Computed values

Crystal	System	Theory	Remark	Result
reaction MoCp2Cl2* + O* → MoCpCl2* + cyclo[CH(O)CHCHCHCH]* on Mo(110)	-	RPBE//rev-vdW-DF2	this method puts whole depositions too far uphill	energy change of the surface reaction, each species adsorbed on its own -1.09 eV
amorphous Al₂O₃ surface with 7.2 OH groups per nm² after Ru(tmm)(CO)₃ reacts with O-H* to form O-Ru(CO)₃(tmm·H)*	reaction Ru(CO)3(tmm·H)* + H2 → Ru(CO)2(tmm·H)(H2)* + CO, cell footprint 1.11 nm²	optB88-vdW//r2SCAN+rVV10	not checked against measurements; one patch of a glass that a learned potential made; the precursor's own reaction is doubtful; the slab has a lower form	E(adsorbed products) − E(separated reactants) 0.94 eV; overall energy change of reaction from isolated reactants to isolated products 1.19 eV; desorption energy of the gaseous by-product 0.25 eV
surface reaction CH₃C(C)CH₂_ads → CH₂CC_ads + CH₃_ads on RuAl(100), Al termination	-	optB88-vdW//rev-vdW-DF2	not checked against measurements	energy change of the surface reaction, each species adsorbed on its own 0.19 eV
CH₂CHCHCH₂O* → CH₂CHCCH₂O* + H* on Ru(10-11)	-	optB88-vdW//rev-vdW-DF2	not checked against measurements	energy change of the surface reaction, each species adsorbed on its own -0.43 eV